Computed values

Bi2NiPd (P-3m1, No. 164); DFT (r2SCAN); B_0: 100 GPa